DFT results

BEEF-vdW, on RPBE's structures predicts that the (110) surface of Heusler Co<sub>2</sub>FeGa (slab: large) has an E<sub>ads</sub>(H) from BEEF-vdW of -0.57 eV, an E<sub>ads</sub>(Cl) from BEEF-vdW of -1.65 eV and an E<sub>ads</sub>(H) − E<sub>ads</sub>(Cl) (BEEF-vdW) of 1.08 eV.
DFT-r2SCAN gives the (110) surface of Cs<sub>3</sub>BAs<sub>2</sub> [C2/c] a γ<sub>surf</sub> of 0.2 J/m2.
DFT-r2SCAN gives AcPtI [P-3m1] a net magnetic moment μ of 0.0 Bohr magnetons per atom.
DFT-r2SCAN gives Sr<sub>2</sub>Hf<sub>3</sub>O<sub>8</sub> [C2/m] a calculated density of 7.07 g/cm3, a formation energy ΔE<sub>cp</sub> relative to the most competing phases of 69 meV/atom and a cohesive energy of the solid of 7.11 eV atom⁻¹.